Computed values

At the SevenNet-0 (machine-learned potential) level, KHI₂ (space group R3̄m, No. 166) (remark: doubtful: it relaxed to a cell whose proportions differ from the given one's by over 8%) shows a lowest q = 0 optical phonon frequency ν_opt (minus sign if imaginary) of -1052 cm-1.

At the PET-OMat-S+D3(BJ) (machine-learned potential) level, AgHSe (space group Aem2, No. 39) shows a lowest q = 0 optical phonon frequency ν_opt (minus sign if imaginary) of 45.14 cm-1.

At the r2SCAN meta-GGA level, Cu₃AgCl₄ (space group I4̄2m, No. 121) (+1.6% equibiaxial strain in (001)) shows a lowest q = 0 optical phonon frequency ν_opt (minus sign if imaginary) of 17.10 cm-1.

According to DFT (PBEsol), Al₂B₂P₃As (space group P3m1, No. 156) has a lowest q = 0 optical phonon frequency ν_opt (minus sign if imaginary) of 57.36 cm-1.